First-principles data

TiPtSe2STe, sheet; PET-MAD-S 1.6 (machine-learned potential); formation energy -0.78 eV per atom